Simulation summary

## TaW12ReS28 [Pm]
r²SCAN results
calculated Kane energy of the transition across the least direct gap: 0.00 eV

## Ca7Si3O [#63]
r²SCAN results
calculated Kane energy of the transition across the least direct gap: 0.39 eV

## Bi2GeS4 [R-3m]
r²SCAN results
calculated Kane energy of the transition across the least direct gap: 0.29 eV

## Cu2CdGeTe4 [I-42m]
r²SCAN+rVV10 results
calculated Kane energy of the transition across the least direct gap: 6.31 eV

## NaLuO2 [#166], gap: HSE06, wavelength: 589, thickness: 500
r²SCAN results
calculated Kane energy of the transition across the least direct gap: 4.16 eV

## ilmenite-type CuVO3 [#148]
r²SCAN+U results
calculated Kane energy of the transition across the least direct gap: 0.06 eV
calculated height of the onset of absorption above the band gap: 0.05 eV
birefringence at 589 nm: 0.002
refractive index at 589 nm: 2.32

## tetragonal silver indium diselenide, gap: HSE06, wavelength: 1550, thickness: 500
r²SCAN+rVV10 results
calculated Kane energy of the transition across the least direct gap: 2.31 eV

## Ti2O3 (titanium sesquioxide) [#60]
r²SCAN+U results
calculated Kane energy of the transition across the least direct gap: 0.05 eV
calculated height of the onset of absorption above the band gap: 0.06 eV
birefringence at 589 nm: 0.151
refractive index at 589 nm: 2.44

## CaCu3O4 [#223]
r²SCAN+U results
calculated Kane energy of the transition across the least direct gap: 0.00 eV
calculated height of the onset of absorption above the band gap: 0.42 eV
birefringence at 589 nm: 0.617
refractive index at 589 nm: 3.27

## ordered KTe0.5Se0.5 [#157]
r²SCAN results
calculated Kane energy of the transition across the least direct gap: 0.02 eV

## ordered In0.5Ga0.5Se [#186]
r²SCAN results
calculated Kane energy of the transition across the least direct gap: 2.91 eV

## KInSnP2 [#160]
r²SCAN results
calculated Kane energy of the transition across the least direct gap: 1.47 eV